First-principles data

Within r2SCAN+rVV10, V2NbMoTe8 (space group Pmm2) (remark: doubtful: the cells may be in different spin or electronic states, so their differences needn't come from the stated change) is found to have a net moment of 0.2 μB per atom.